First-principles data

## CaBi2TiO6 (R3, rhombohedral)
r²SCAN results
no: 2.409
nc: 2.276

## ZnMoO4 (P21/c, monoclinic), 300 K
r²SCAN results
κL: 1.7 W/(m K)
kL (no isotope scattering): 1.7 W/(m K)
phonon thermal conductivity for a grain size of 100 nm: 1.5 W/(m K)
phononic thermal diffusivity: 0.76 mm²/s
isochoric heat capacity Cv: 2.24 MJ/(m³ K)
heat-capacity-weighted mean anharmonic linewidth relative to frequency (%): 4.6